According to r2SCAN, KZnGe (P4/nmm) has an E_form of -0.10 eV atom⁻¹.
At the r2SCAN+D4 level, BiSbIBr (C2/m) shows an E_form of -0.33 eV atom⁻¹.
According to HSE06, Re3BeAlSi4 (No. 44) has an E_form of -0.53 eV atom⁻¹.
At the r2SCAN+rVV10 level, ZrSnSe4 (No. 10) shows an E_form of -0.94 eV atom⁻¹.
At the r2SCAN level, Mg2Pb (No. 62) shows an E_form of -0.11 eV atom⁻¹. Measurements on Mg2Pb (Fm-3m) find a formation enthalpy of -52.72 kJ/mol.
According to r2SCAN, CdZn3N2Cl2 (No. 7) has an E_form of -0.58 eV atom⁻¹.
According to r2SCAN, Ba2Cu3Ag (No. 25) has an E_form of -0.06 eV atom⁻¹.
At the r2SCAN level, Li2HfO3 (No. 15) shows an E_form of -3.01 eV atom⁻¹. Experiment gives it a formation enthalpy of -1774 kJ/mol (monoclinic, 298 K).
At the r2SCAN level, KBiHf2O6 (No. 8) shows an E_form of -2.87 eV atom⁻¹.
According to vdW-DF3-opt2, TlOCl (No. 59) has an E_form of -0.81 eV atom⁻¹.
According to r2SCAN, AlB2 (No. 141) has an E_form of 0.10 eV atom⁻¹. Experiment gives AlB2 (hexagonal, P6/mmm) a formation enthalpy of -67 kJ/mol.
At the r2SCAN level, Ca3Zn6Ga5 (No. 12) shows an E_form of -0.33 eV atom⁻¹.